Computed values

With DD-PBE0, we obtain for an interstitial H2 molecule in amorphous InGaZnO4 of low density (5.53 g/cm³) (mean over sites beside voids) (remark: a learned potential made the glass; not checked against measurements) an E_mig of the lowest-barrier single jump of H2 at q = 0 of 0.60 eV and a lowest single-hop barrier for H2 dissociation into a metal-bound H and a hydroxyl in charge state 0 of 0.72 eV.
Calculations on H interstitial in amorphous In-Zn-O (In:Zn = 1:3) (mean over sites) with HSE (remark: a learned potential made the glass; not checked against measurements) yield a lowest barrier for a single proton hop to another O in the +1 charge state of 0.60 eV.
Calculations on oxygen vacancy in amorphous In–Ga–Zn–O (In:Ga:Zn = 1:3:2) (mean over 4 sites with 1 In + 2 Ga around the O site) with HSE (remark: a learned potential made the glass; not checked against measurements) yield a lowest one-hop vacancy diffusion barrier, q = +2 of 0.91 eV.
Calculations on V_O in amorphous Ga-Zn-O (Ga:Zn = 1:2 at. ratio) (mean over 8 sites with 1 Ga + 3 Zn around the O site) with HSE (remark: a learned potential made the glass; not checked against measurements) yield a lowest one-hop vacancy diffusion barrier, q = +2 of 0.69 eV.
Calculations on an O vacancy with one H inside, in amorphous InGaO (cation ratio In:Ga = 1:1) (mean over 8 sites with 1 In + 2 Ga around the site) with HSE (remark: a learned potential made the glass; not checked against measurements; in r2SCAN it would probably ionise first at some sites) yield a lowest activation energy for one-step transfer of H from metal to oxygen forming OH, charge +1 of 1.36 eV and a smallest activation energy for an elementary H jump between metal cations, charge state +1 of 1.62 eV.
With HSE, we obtain for interstitial H in amorphous In-Zn oxide (In:Zn = 1:5) (mean over sites) (remark: a learned potential made the glass; not checked against measurements) a lowest barrier for a single proton hop to another O in the +1 charge state of 0.66 eV.
Calculations on an O vacancy occupied by two H in amorphous In-Ga oxide with In:Ga = 3:1 (mean over sites) with DD-PBE0 (remark: a learned potential made the glass; not checked against measurements; in r2SCAN it would probably ionise first at some sites) yield a smallest activation energy for an elementary H jump between metal cations, charge state 0 of 0.80 eV.
With HSE06 (relaxed in HSE06), we obtain for H interstitial in amorphous In-Ga-Zn-O (In:Ga:Zn = 2:1:3) (mean over sites) (remark: a learned potential made the glass; not checked against measurements; in r2SCAN it would probably ionise first at some sites) a smallest activation energy for an elementary H jump between metal cations, charge state -1 of 0.79 eV.
Calculations on an O vacancy occupied by two H in amorphous In-Zn oxide with In:Zn = 1:1 (mean over sites) with DD-PBE0 (remark: a learned potential made the glass; not checked against measurements; a larger cell would probably lower r2SCAN's barrier at most sites) yield a min. single-hop barrier (2 metal-bound H → H2, charge 0) of 1.26 eV and a lowest energy barrier for converting two metal-bonded hydrogen atoms into one metal-bonded hydrogen and a hydroxyl group in a single hop (charge state 0) of 1.06 eV.